{"compound": "Mg3VRh4", "space_group": "#166", "method": "HSE06", "remark": "doubtful: it includes the strain energy of another functional's geometry", "enthalpy of formation [eV/atom]": -0.67}
{"compound": "K4AuI2Cl", "space_group": "P2/m", "method": "WC", "remark": "doubtful: it includes the strain energy of another functional's geometry", "enthalpy of formation [eV/atom]": -1.30}
{"compound": "MgCdZn2Te4", "space_group": "#160", "method": "r2SCAN-L", "enthalpy of formation [eV/atom]": -0.63}
{"compound": "Zr3NbN4", "space_group": "Pmm2", "method": "r2SCAN+D3(BJ)-ATM", "enthalpy of formation [eV/atom]": -1.78}
{"compound": "Mg2BeHgZn2S6", "space_group": "#5", "method": "optPBE-vdW", "enthalpy of formation [eV/atom]": -1.06}
{"compound": "Cu2ZnSnSe3Te", "space_group": "#8", "method": "r2SCAN+SOC", "remark": "doubtful: it includes the strain energy of another functional's geometry", "enthalpy of formation [eV/atom]": -0.41}
{"compound": "ordered Rb0.8Cs0.2H", "space_group": "#166", "method": "r2SCAN+D4", "enthalpy of formation [eV/atom]": -0.30}
{"compound": "Ti4MoS5Se5", "space_group": "#156", "method": "r2SCAN+rVV10", "enthalpy of formation [eV/atom]": -1.28}
{"compound": "Be2HgZnSe4", "space_group": "#156", "method": "r2SCAN+D4", "remark": "doubtful: it includes the strain energy of another functional's geometry", "enthalpy of formation [eV/atom]": -0.65}
{"compound": "ordered Hf0.25Zr0.75Cl2", "space_group": "#160", "method": "r2SCAN+rVV10", "remark": "doubtful: it includes the strain energy of another functional's geometry", "enthalpy of formation [eV/atom]": -1.98}
{"compound": "NbZr2TiN2", "space_group": "#38", "method": "PBEsol", "enthalpy of formation [eV/atom]": -1.30}
{"compound": "SnMoTe4", "space_group": "#187", "method": "rMS-RPBEl", "remark": "doubtful: it includes the strain energy of another functional's geometry", "enthalpy of formation [eV/atom]": -0.07}
{"compound": "Mg4PdAl", "space_group": "I422", "method": "HSE06", "enthalpy of formation [eV/atom]": -0.36}
{"compound": "RuCo3", "space_group": "R-3m", "method": "RPA@PBEsol", "remark": "doubtful: it includes the strain energy of another functional's geometry", "enthalpy of formation [eV/atom]": 0.12}
{"compound": "WVCSi", "space_group": "Pmm2", "method": "RPA@r2SCAN", "enthalpy of formation [eV/atom]": -0.04}
{"compound": "NaLuRuH6", "space_group": "#216", "method": "mBEEF", "enthalpy of formation [eV/atom]": -0.51}